DFT results

At the PBEsol level, SrVAlS$_{4}$ in P4/nbm, #125 shows a net magnetic moment μ of 0.3 μB per atom.

According to HISS, neutral hafnium on the palladium site (Hf$_{Pd}$) in HfPd$_{2}$In in P4/mmm, #123 (periodic cell with 32 atoms) has an electronic density of states near the Fermi level (within about 0.4 eV) of 0.354 states/eV per atom.

According to LDA, Sr$_{4}$CaCdPNBi$_{2}$ in P4mm, #99 has a Voigt–Reuss–Hill shear modulus of 28.36 GPa, an aggregate Young's modulus Y (VRH) of 70.40 GPa, a highest zone-center phonon frequency of the computed cell of 586.8 cm⁻¹, a polycrystalline Poisson's ratio ν (Hill average) of 0.241, a speed of sound (longitudinal, polycrystalline) of 3.837 km/s and a transverse sound velocity v$_{t}$ of the polycrystalline aggregate of 2.241 km/s.

At the HSE06 level, ScSbS$_{2}$ in C2/c, #15 shows a calculated E$_{gap}$ of 0.0 eV.

According to LDA, Cu substituting for Ni in ScNi2Al3 in P63/mmc (1 in 16) has an electronic density of states near the Fermi level (within about 0.4 eV) of 0.444 states/eV per atom.

At the PET-OMat-S (machine-learned potential) level, Ti$_{2}$Pd$_{2}$Sn in R-3m, #166 shows a softest optical mode frequency at q = 0 (negative if unstable) of 97.42 cm⁻¹.

According to PBEsol, a neutral scandium vacancy defect (Vac$_{Sc}$) (13-fold site) in Sc$_{3}$Co$_{2}$Ga in P4/mmm, #123 (periodic cell with 24 atoms) (remark: doubtful) has a total magnetization of the cell of 1.645 μ_B.

At the PBEsol level, a Zr$_{5}$Se$_{4}$(110) slab in I4/m, #87 (t$_{film}$ = 14.6 Å) shows a WF of 3.5 eV.